First-principles data

Task: estimate the rev-vdW-DF2//r2SCAN+rVV10 result for the reaction O-H* + HfCl4 → O-HfCl3* + HCl (first ligand exchange) on α-cristobalite SiO2(101) with 2.4 OSiMe3 and 2.4 OH per nm² (lateral cell area of 1.63 nm²) (remark: not checked against measurements).
Answer: precursor-state adsorption energy before reaction (negative = bound) -0.73 eV, reaction energy ΔE, separated reactants → separated products -0.02 eV, energy of the adsorbed products relative to the separated reactants, before desorption -0.38 eV and desorption energy of the gaseous product 0.36 eV

Task: estimate the RPBE + a Boltzmann size-effect model result for B2 AlOs (orientation-averaged, single crystal, diffuse surface scattering (p = 0)) (remark: not checked against measurements; its bulk resistivity comes from a calculation that missed its lab check).
Answer: ρ(295 K) of a square wire, w = h = 5 nm 18.6 μΩ cm, ρ(295 K) of a square wire, w = h = 10 nm 12.6 μΩ cm, ρ(295 K) of a square wire, w = h = 20 nm 9.65 μΩ cm and ρ(295 K) of a square wire, w = h = 50 nm 7.97 μΩ cm

Task: estimate the CCSD(T)//ωB97X-D3(BJ) result for the electron-induced heterolytic cleavage VOF → VO⁺ + F⁻ in the gas phase (remark: not checked against measurements; some of this molecule's thresholds have a large triples correction).
Answer: thermochemical reaction threshold ΔE(0 K) 9.68 eV

Task: estimate the r2SCAN+rVV10 result for the reaction HF(g) → HF(surface, split or whole) on hydroxylated monoclinic ZrO2(-111), with 4.5 bridging OH per nm², after adsorbing 6.0 HF per nm² (1.33 nm² cell) (remark: not checked against measurements; a rebuilt layer, which a real surface needn't reach).
Answer: integral reaction energy at this coverage, averaged from zero coverage -1.62 eV and mean ΔE_rxn from 4.5 nm⁻² up to this coverage -1.14 eV

Task: estimate the rev-vdW-DF2 result for SiH₂Br₂ on Mo(110) (remark: some starts fell apart, so it may be short-lived).
Answer: adsorption-induced change in zero-point energy -0.05 eV, Bader charge on the adsorbate (net) -0.79 e, work function change upon adsorption at one adsorbate per 1.12 nm² -0.06 eV and highest harmonic vibrational frequency of the adsorbate 1494 cm-1

Task: estimate the B2GP-PLYP-D3(BJ)//ωB97X-D3(BJ) result for the gas-phase dissociative ionization e⁻ + SnCl4(SMe2) → SnCl3(SMe2) + Cl⁺ + 2 e⁻ (remark: not checked against measurements).
Answer: thermochemical reaction threshold ΔE(0 K) 16.23 eV

Q: What does HISS give for interstitial H near the interface of SiO2 on Si0.5Ge0.5(001) strained to Si (2.1 Å into the Si0.5Ge0.5 from interface 1, bonded to 2 Si at charge +1, bonded to 1 Si at charge -1) (remark: one site in one model; a metastable level in HSE06; includes a wider rearrangement of the stack; its depth differs with its charge; the same calculation in HSE06 missed its lab check)?
A: The ε(0/-1) − E_VBM, Si₀.₅Ge₀.₅ is 0.44 eV.

Q: What does LAK on r2SCAN geometries give for an O atom (bonded to 1 In, 2 Ga and 1 Zn; 3.08 Å from the defect) at an O vacancy holding one H (charge +1; as H on metal; the missing O was bonded to 2 In, 1 Ga and 1 Zn; nearest metals Ga at 1.8 Å, In at 2.2 Å, In at 2.6 Å, Zn at 3.6 Å and Zn at 3.7 Å) in amorphous InGaZnO4 of low density (5.53 g/cm³) (remark: such values missed their lab check; a learned potential made the glass; includes a lasting rearrangement of the glass)?
A: The oxygen-17 quadrupolar coupling C_Q is -3.04 MHz.

Task: estimate the transition-state theory on r2SCAN+rVV10 result for HfCl4 adsorbed on a full inhibitor layer of butylphosphonic acid (bound by BuPO3H2 → PC4H10O3* + ½ H2; 5.6 per nm²), less one molecule per cell, on bare TiN(100) (1.78 nm² cell, gas at 10 Pa) (remark: not checked against measurements; with estimated vibrations).
Answer: common logarithm of the fraction of sites occupied by the intact molecule at equilibrium at 250 °C, disregarding reactions -8.8

Task: estimate the ωB97M-V/SMD//B3LYP-D4 with no outer waters result for the aqueous complexation reaction [Fe(H₂O)₆]2+ + NH₃ = [Fe(NH₃)(H₂O)₅]2+ + H₂O (remark: this method missed its lab check; the method's mean absolute error on like measurements is 8.1 log units).
Answer: common logarithm of the equilibrium binding constant at 25 °C 4.5 and standard free energy of reaction (ΔG°_r, 25 °C) -25.6 kJ/mol

Q: What does ωB97M-V/SMD//B3LYP-D4 give for the aqueous Y(OH)F(H₂O)-OY(OH)₂(H₂O) + HF₂⁻ reaction (Y–O cleavage, Y₂O₃ cluster model) (extra explicit waters: 3, etchant: 1 M, path: new group binds to the metal first) (remark: this method missed its lab check; includes the metal's uptake of water; the metal may hold too few waters; forms with a further bridge, which can be much lower, were left out)?
A: The electronic energy of the reactant complex relative to the isolated reactants is -184.4 kJ/mol, the electronic energy of TS1 (Y–F bond formation) relative to the isolated reactants is -172.4 kJ/mol, the ΔE_elec of Int1 (incoming non-aqua ligand coordinated to the metal, bond not yet cleaved) relative to infinitely separated reactants is -213.6 kJ/mol, the E_elec of the Y–F bond-forming transition state TS2 relative to the sum of the isolated reactant energies is -177.5 kJ/mol, the second-intermediate electronic energy (bond not yet cleaved, incoming non-water group coordinated to the metal, zero at infinitely separated reactants) is -230.8 kJ/mol and the electronic energy change from the isolated reactants to the product complex is -195.5 kJ/mol.

Task: estimate the transition-state theory on r2SCAN+rVV10 (no better than guessing on published processes) result for the initial uptake of trichloro(cyclopentadienyl)hafnium with no inhibitor on pair of bare Mo(110) and, as its reference, amorphous SiO₂ with 4.1 OH/nm² (10 Pa precursor partial pressure) (remark: this method missed its lab check on sticking probabilities; first steps on ideal surfaces, not a film's selectivity; one patch of a glass that a learned potential made; the slab has a lower form; this approach missed its lab check on selectivity; uptake on Mo(110) may be too high; uptake on SiO2 may be too low).
Answer: base-10 logarithm of the uptake rate on Mo(110) relative to SiO₂ at 150 °C 1.2, base-10 logarithm of the uptake rate on Mo(110) relative to SiO₂ at 250 °C 2.2 and base-10 logarithm of the uptake rate on Mo(110) relative to SiO₂ at 350 °C 2.8

Task: estimate the ωB97M(2) with measured sublimation enthalpies result for the reaction Ru(cod)(CO)3(g) + 2 CH3CH(CH3)OH(g) → Ru(s) + 2 CH3C(CH2)OH(g) + 4 C2H4(g) + 3 CO(g) (cod: 1,5-cyclooctadiene) (remark: the same calculation in ωB97M-V missed its lab check).
Answer: ΔrH(298 K) 5.45 eV

Task: estimate the PBEsol on HSE06 geometries result for Cᵢ in wurtzite AlN (charge +1, spin 1/2, about Cs symmetry, nucleus: N with 4 Al at 1.86 to 1.91 Å, 3.73 Å from the atom with the most spin, mean of 2 alike) (remark: the sign means little, as η is near 1).
Answer: CQ(¹⁴N) 0.33 MHz

Task: estimate the r2SCAN+rVV10 result for the etch step (*Ge)2(*GeCl)SiCl → the surface without it + SiCl2(g) (SiCl2 leaving, with its neighbour's Cl; Ge in place of three of the site's Si neighbours) on Cl-terminated Si(100)-(2×1), one Cl per dimer atom (A = 1.18 nm² per surface cell) (remark: not checked against measurements; for the first to leave a perfect terrace).
Answer: ΔEr for forming the adsorbed products, before they desorb 3.75 eV

Q: What does r2SCAN meta-GGA give for Si_O in baddeleyite-type HfO₂ (4e site, 3 Hf + 1 O neighbors, mean distance 2.19 Å)?
A: The minimum Si–Hf interatomic distance in charge state -4 is 2.40 Å and the displacement of Si from the lattice site in charge state -4 is 1.29 Å.

Task: estimate the r2SCAN meta-GGA result for the polar Pca2₁ phase of HfO₂ with 12.5 cat.% Er and compensating vacancies on 3.12% of O sites (zero stress, single Hf₂₈Er₄O₆₂ SQS, single domain, axis 1 ∥ long axis, axis 3 ∥ P (fluorite reference)) (remark: not checked against measurements).
Answer: stiffness coefficient C44 79 GPa, stiffness coefficient C55 62 GPa and stiffness coefficient C66 104 GPa

Task: estimate the r2SCAN meta-GGA result for C on As's site at the Ga core of the 30° Shockley partial in GaAs (F-43m) (Burgers vector 1/6⟨112⟩, line along ⟨110⟩, glide plane (111), core structure: glide set, with its core atoms paired along the line, one defect per 16.0 Å of line) (remark: this method missed its lab check in Si; includes the potential of a charged line, which depends on the cell).
Answer: defect–dislocation interaction energy at EF = Eg/2 above the VBM, attraction counted as positive, charge +1 at the core and -1 in bulk 0.23 eV and defect–dislocation binding energy for q = -1, positive for attraction 0.16 eV

Task: estimate the HSE06+rVV10 on r2SCAN+rVV10 geometries result for 1T-SnS₂ monolayer, free-standing, with adjacent upper-face and lower-face S vacancies at minimum separation and one Sb atom (remark: not checked against measurements).
Answer: ΔE‡ for passage through the sheet, relative to the landing site 1.90 eV and energy barrier for passing through the monolayer from its lowest-energy site 2.08 eV

Task: estimate the HSE06 hybrid DFT result for Bᵢ in zinc-blende BN (charge +2, spin 1/2, about C3v symmetry, nucleus: N with 4 B at 1.50 to 1.59 Å, 2.49 Å from the atom with the most spin, mean of 3 alike) (remark: this charge is never the stable one).
Answer: ¹⁴N isotropic hyperfine coupling constant 9.47 MHz, nitrogen-14 anisotropic hyperfine parameter (A∥ − a)/2 1.34 MHz, CQ(¹⁴N) 0.46 MHz, η 0.33, Voronoi spin population of the atom 0.024 electrons and l = 0 projected spin population in the atom's PAW sphere 0.003 electrons

Task: estimate the r2SCAN meta-GGA result for an O vacancy (charge +1; the missing O was bonded to 2 In and 3 Zn; nearest metals Zn at 1.9 Å, In at 2.2 Å, Zn at 2.4 Å, Zn at 2.6 Å and In at 2.6 Å) in amorphous In-Zn oxide (In:Zn = 1:1) (remark: not checked against measurements; a learned potential made the glass; it may ionize in a larger cell; this form is never the stable one in HSE06).
Answer: overall ESR hyperfine broadening from In, Ga and H nuclei (standard deviation σ) 179.2 mT, square root of the second central moment of the full EPR spectrum due to In, Ga and H hyperfine interactions without the nucleus contributing most 17.5 mT and normalized participation ratio of the spin density (~160-atom cell) 0.085

Q: What does r2SCAN ΔSCF give for an O atom (neighbours Ga at 1.83 Å (which has 4 O), Zn at 1.93 Å (4 O), Zn at 1.97 Å (5 O)) in non-crystalline Ga-Zn oxide of metal composition Ga:Zn = 1:1 (quenched sample no. 1, free of defects) (remark: not checked against measurements; a learned potential made the glass)?
A: The XPS chemical shift ΔEb of the O 1s level relative to its mean in the defect-free film is -0.32 eV.

Q: What does DFT (PBEsol) give for Mn_Al in Al (#225)?
A: The m_loc(Mn defect), sign relative to the total moment of the cell is 2.35 Bohr magnetons.

Task: estimate the ωB97M-V//ωB97X-D3(BJ) result for the dissociation of rearranged IrOBr₄⁺ into IrOBr₃ and Br⁺ in the gas phase (remark: not checked against measurements).
Answer: energy of dissociation at 0 K 3.29 eV

Task: estimate the DFT (PBEsol) result for strontium-doped HfO₂, monoclinic P21/c polymorph, 3.12% cation-site substitution, 1.56% of O sites vacant as compensation (film constrained in plane to the (001) net of the polar phase, biaxially strained by +3%, own lowest-energy orientation, alloy modeled by one Hf₃₁SrO₆₃ SQS) (remark: not checked against measurements).
Answer: theoretical band gap (counting any defect levels) 3.88 eV

Task: estimate the r2SCAN ΔSCF result for an O atom (bonded to 3 Hf at 2.05 to 2.19 Å and 1 La at 2.55 Å; bonded to the added La; 4.2 Å into the monoclinic HfO2(001) from the electrode's outer plane) at La on Hf's site (2.8 Å into the monoclinic HfO2(001) from the electrode's outer plane) in a stack of metal-insulator-metal stack (monoclinic HfO₂(001), Ti₃AlC(001) electrodes) (remark: atoms' shifts narrowly missed their lab check; one small model of the interface; the stack's own moments are left out).
Answer: O 1s core-level shift relative to the same atom in the defect-free structure -0.29 eV

Q: What does ωB97M-V//PBE0-D3(BJ) give for the gas-phase reaction SiH3N(C(CH3)(NCH(CH3)2))(CH(CH3)2) → HiPr-amd + SiH2 (HiPr-amd: N,N'-diisopropylacetamidine) (remark: this method missed its lab check on main-group barriers; the saddle lies below the separated products)?
A: The enthalpy barrier at 298 K for one step is 146.3 kJ/mol.

Q: What does DFT (PBEsol) give for interstitial B at the Al₃Sc(111)/Ti(0001) coincidence interface (solute coverage 1 atom per 0.87 nm², 1:4 coincidence cell, 0° rotation, Ti strained -1.6% and -1.6%) (remark: the same calculation in r2SCAN missed its lab check; an idealized interface, with no sites tried inside the Ti; a lower, rearranged form isn't counted; the conductor would break within itself first)?
A: The Rice-Wang change in work of separation per solute atom, solute on the Ti fracture surface (negative if embrittling) is -0.74 eV.

Task: estimate the LAK result for GaPd₂ (#62) (crystal structure from r2SCAN, cell edges b, a, c in order of increasing length).
Answer: average Fermi velocity 6.53 ×10⁵ m/s

Q: What does HSE06 hybrid DFT give for (Ca, Si)-codoped w-AlN with Ca on 16.7% and Si on 16.7% of cation sites (fully relaxed, single Al₃₂Ca₈Si₈N₄₈ SQS, single domain) (remark: not checked against measurements)?
A: The stiffness coefficient C11 is 314 GPa, the stiffness coefficient C12 is 128 GPa, the stiffness coefficient C13 is 99 GPa, the stiffness coefficient C33 is 285 GPa and the stiffness coefficient C44 is 94 GPa.

Q: What does PBEsol ΔSCF on HSE06 geometries give for a Sn atom (bonded to 6 O at 2.05 to 2.08 Å; 6.5 Å into the rutile SnO2 from the interface) in a stack of amorphous SiO2 on rutile SnO2(101) (remark: atoms' shifts narrowly missed their lab check; one small model of the interface)?
A: The core-level Sn 3d binding-energy shift (relative to the mean line inside the rutile SnO2) is 0.00 eV, the initial-state part of the Sn 3d shift (relative to the mean line inside the rutile SnO2) is 0.01 eV and the final-state (screening) part of the Sn 3d shift (relative to the mean line inside the rutile SnO2) is -0.01 eV.

Task: estimate the PBE0-D3(BJ)//ωB97X-D3(BJ) result for the gas-phase addition MoO2I2 + SiH4 → MoO(SiH3)(OH)I2 (remark: not checked against measurements).
Answer: ΔH_rxn at 298 K 19.9 kJ/mol